substrate-free Hf0.5Zr0.5O2 film 6 cation layers thick, cut parallel to the (110) plane of the tetragonal P42/nmc crystal, alternating Hf/Zr planes, 2 F substituting for each of 1 O per 26 Å² per side, indexed to a 3.6 × 3.6 × 5.2 Å cell | HSE06 on r2SCAN+rVV10 geometries (remark: not checked against measurements; it may have no barrier to the lower form; only metastable) | surface formation energy (mean of both faces, relative to the crystal and free HF and H2O at 0 K): 0.26 J/m2 | energy with respect to the bulk monoclinic (P21/c) phase and isolated HF and H2O molecules at 0 K: 195.5 meV per cation | reaction energy relative to the bare film per O replaced by 2 F, consuming HF and releasing H2O (negative if favorable): -2.540 eV | absolute electrostatic potential energy difference between the vacuum regions on either side of the slab: 0.07 eV | IE shift vs. bare film (from bulk Ev, avg. of both faces): 0.47 eV